In-Zn-O in the amorphous phase (In:Zn at. ratio 1:3), In atom (bonded to 6 O; 2.62 Å from the defect) at interstitial H (charge +1; as a hydroxyl; nearest metals Zn at 2.3 Å, Zn at 2.3 Å, Zn at 2.5 Å, Zn at 2.5 Å and In at 2.6 Å) / HSE06 on r2SCAN geometries (remark: such values missed their lab check, which had only other elements; a learned potential made the glass) / quadrupole coupling C_Q of ¹¹⁵In: 142 MHz
AlN(10-10) with 1 ML of NH$_2$ on Al and 1 ML of H on N (1 ML = one per top-layer atom of that element), Cl atom (in AlClH2N; bonded to Al; accepting 2 H bonds from N) of the adsorbed product of the step N-AlMeCl* + NH3 → N-AlCl(NH2)* + CH4 (earlier: AlMe2Cl monomer binds at N-H and loses Me as CH4), surface concentration Γ = 1.08 nm⁻² / r2SCAN ΔSCF on r2SCAN+rVV10 geometries (remark: not checked against measurements; the product may have lower forms) / core-level Cl 2p3/2 binding-energy shift (relative to Cl bonded to Al in gaseous AlMe2Cl): -1.99 eV / initial-state part of the Cl 2p3/2 shift (relative to Cl bonded to Al in gaseous AlMe2Cl): -0.69 eV / final-state (screening) part of the Cl 2p3/2 shift (relative to Cl bonded to Al in gaseous AlMe2Cl): -1.30 eV
Pt(111) surface carrying 7.5 adsorbed iodine atoms per nm², with no termination before adsorption, removal of one surface atom as PtI4(g), cell area 0.80 nm² / r2SCAN+rVV10 (remark: not checked against measurements; a rebuilt layer, which a real surface needn't reach; an upper bound) / removal energy (at the easiest site found, with any ligands taken from the surface): 5.72 eV
In/Cl co-substituted anatase TiO$_2$ with 1 In on the Ti sublattice and 1 Cl on the O sublattice per 8 f.u., space group P1, lowest-energy configuration sampled, fully relaxed at zero pressure, a ≤ b in the parent anatase frame, single domain, strain held fixed, 0 K / r2SCAN+rVV10 with PBEsol's Born charges and ε∞ (remark: this method missed its lab check; functionals give different forms of the anatase cell; functionals disagree on how polar it is) / permittivity between fields of ±1 MV/cm (along a): 31.6 / polarization induced by 1 MV/cm (along a, in the stiffer sense): 2.67 μC/cm² / energy density stored at 1 MV/cm (along a, in the stiffer sense): 1.33 J/cm³ / polarization induced by 1 MV/cm (along a, in the softer sense): 2.74 μC/cm² / energy density stored at 1 MV/cm (along a, in the softer sense): 1.38 J/cm³
tetragonal rutile SnO$_2$, hydrogen in an interstitial position next to the oxygen vacancy, charge +1, C2v symmetry, atom: the defect's H, with 3 Sn and 1 O as neighbours / r²SCAN (remark: the H fills the vacancy) / single-atom (Einstein) wavenumber (stiffest axis, with all other atoms held): 1053 cm-1 / single-atom (Einstein) wavenumber (middle axis, with all other atoms held): 819 cm-1 / single-atom (Einstein) wavenumber (softest axis, with all other atoms held): 784 cm-1
perovskite SrTiO3 with 1 Y for Ti and 1 Nb for Ti in 8 formula units, lowest arrangement found, stress-free, space group P1, pseudocubic axes a ≤ b ≤ c / GGA-PBEsol (remark: the same calculation in r2SCAN+rVV10 missed its lab check; the cell is polar, so this may be a frozen ferroelectric's response; omits the quantum motion that keeps real SrTiO3 non-polar) / soft-mode frequency along a: 204 cm-1 / soft-mode frequency along b: 220 cm-1 / soft-mode frequency along c: 154 cm-1 / soft-mode share of the ionic permittivity along a: 0.18 / soft-mode share of the ionic permittivity along b: 0.18 / soft-mode share of the ionic permittivity along c: 0.17
cubic GaAs in F-43m, under [110] uniaxial compressive stress / r²SCAN / true compressive stress (at 0.8% compressive strain): 0.98 GPa / true compressive stress (at 2% compressive strain): 2.56 GPa / true compressive stress (at 4% compressive strain): 5.42 GPa / true compressive stress (at 6% compressive strain): 8.55 GPa / true compressive stress (at 8% compressive strain): 12.0 GPa / true compressive stress (at 10% compressive strain): 15.7 GPa
CHF$_3$/Rh(111) / detailed balance with unit sticking on rev-vdW-DF2 (remark: this method missed its lab check on binding energies) / log10 of the desorption rate constant in s⁻¹ (200 °C): 13.3 / log10 of the desorption rate constant in s⁻¹ (300 °C): 13.5 / log10 of the desorption rate constant in s⁻¹ (400 °C): 13.5
the aqueous cleavage of the Si-O bond of Si(OH)F2-OSiH3 (a cluster model of SiO2) by HF2⁻, 6 further explicit waters, etchant at 1 mol/L, associative path / ωB97M-V/SMD//B3LYP-D4 (remark: this method missed its lab check; the change with temperature is unreliable) / Gibbs energy barrier at 80 °C (largest rise from the reactants or any minimum reached first, even off the path): 39.8 kJ/mol / log10 of the Eyring rate per bond in s⁻¹ (80 °C, 1 mol/L of etchant): 7.0
amorphous In-Ga-Zn oxide (In:Ga:Zn = 3:1:2), In atom (bonded to 5 O; to 6 O without the defect; 2.39 Å from the defect) at an O vacancy holding one H (charge +1; as H on metal; the missing O was bonded to 4 In; nearest metals In at 2.0 Å, In at 2.3 Å, In at 2.4 Å, In at 2.4 Å and In at 3.4 Å) / r²SCAN (remark: such values missed their lab check, which had only other elements; a learned potential made the glass; the structure isn't a minimum in HSE06; includes a lasting rearrangement of the glass) / quadrupole coupling C_Q of ¹¹⁵In: -125 MHz / field-gradient asymmetry η: 0.76
gaseous ZnCl(OAc)⁺, doublet, rearranged, cation of: (acetato)chlorozinc / ωB97X-D3(BJ) / zero-point energy: 1.384 eV
hydroxyl-terminated wurtzite ZnO(0001) with bridging OH at a surface density of 5.6 nm⁻², intact adsorbed aniline, surface concentration Γ = 0.92 nm⁻² / r2SCAN on r2SCAN+rVV10 geometries (remark: the slab has an unscreened polarization field; a bond of the surface opens) / shift of the vacuum level by the adsorbate (relative to the adsorbate-free surface): 0.34 eV
adsorbed atomic C on Si-terminated IrSi(011) (cell with b < a < c) / rev-vdW-DF2 (remark: this method missed its lab check) / formation energy (against CH4(g) and H2(g)): 2.89 eV
splitting of Al(C$_2$H$_5$)$_3$Cl* into Al(C$_2$H$_5$)$_2$Cl* and C$_2$H$_5$* on Al-terminated γ-TiAl(110) / r2SCAN+rVV10//rev-vdW-DF2 (remark: this method puts whole depositions too far uphill; the slab's lower magnetic state isn't used) / reaction energy (each species adsorbed separately): -0.55 eV
CH$_3$C(C)CHC(CH)CH$_3$/Ru(10-15) / rev-vdW-DF2 / shortest bond from adsorbate C to surface Ru: 2.03 Å / shortest bond from adsorbate H to surface Ru: 1.81 Å / longest C-C bond length within the adsorbate: 1.51 Å / longest C-H bond length within the adsorbate: 1.23 Å
beryllium-doped ZnO, rocksalt phase, doping level 25% of cation sites, no applied stress, one SQS realization with cell contents Zn$_{36}$Be$_{12}$O$_{48}$ / HSE06 on r2SCAN+rVV10 geometries (remark: not checked against measurements) / highest filled level relative to the wurtzite phase's (aligned at the anions): 0.20 eV / lowest empty level relative to the wurtzite phase's (aligned at the anions): 0.02 eV